Crystal & Space group & Case & Functional & Remark & E$_{f}$ [eV per atom] \\
\hline
Ta2NbN3 & R32 & - & SevenNet-l3i5 (machine-learned potential) & - & -1.16 \\
Sc$_{9}$WCo$_{3}$P & #194 & - & GGA-PBE & - & -0.36 \\
CaMnTe2 & C2/m & - & MACE-MPA-0 (machine-learned potential) & - & -0.83 \\
ordered In$_{0.5}$Ga$_{0.5}$N & #156 & - & BLYP+D3 & - & -0.34 \\
Y2Se2Te & I-4m2 & - & GGA-PBEsol & - & -1.48 \\
AuGaNI & #160 & - & rSCAN & doubtful: it includes the strain energy of another functional's geometry & 0.18 \\
TaTi2C3 & Immm & - & DFT-LDA & doubtful: it includes the strain energy of another functional's geometry & -0.92 \\
Sb$_{2}$SeTe$_{2}$ & - & nanosheet & GGA-PBE & - & -0.15 \\
GaY$_{3}$N$_{4}$ & #215 & - & r2SCAN meta-GGA & - & -1.28 \\
Ba$_{2}$PdWO$_{6}$ & #225 & - & GGA-PBEsol & - & -2.25 \\
InGaPAs & #160 & - & WC & doubtful: it includes the strain energy of another functional's geometry & -0.27 \\
Co$_{2}$Mn & #140 & - & PET-OMat-S (machine-learned potential) & - & 0.32 \\